DFT results

formula & symmetry & system & functional & result \\
\hline
Cs$_2$AgCl$_7$ & I4/mmm, tetragonal & ε_[001] = +2.4%, uniaxial & DD-RSH-CAM & calculated band gap E$_g$ 2.60 eV \\
Ti2ZrZn3 & P4/mmm & - & GGA-PBEsol & E$_{form}$ -0.24 eV/atom \\
TiSi$_2$C$_3$ & P6$_3$mc, hexagonal & ε_[0001] = +3%, uniaxial & SOGGA11 & volume 11.4 Å^3/atom \\
LiCa4B3N6 & Im-3m & - & HSE & calculated E$_g$^dir 4.174 eV \\
YAu5As & P4/mmm & - & GGA-PBEsol & lowest zone-centre optic mode frequency (negative when imaginary) 36.84 cm⁻¹ \\
TaRuNiCu & Pmmm, orthorhombic & - & r²SCAN & dimensionless electron–phonon coupling λ$_{el}$-ph 0.100; mean free path of electrons at room temperature 26.26 nm \\
CuNCO & Cmcm, orthorhombic & - & r2SCAN+D3(BJ) & directionally averaged hole effective mass (harmonic mean) 1.125 mₑ; highest Gamma-point phonon wavenumber of the calculated cell 2158 cm⁻¹ \\
InGa$_3$As$_2$P$_2$ & Amm2, orthorhombic & - & r²SCAN & E$_{form}$ -0.43 eV/atom \\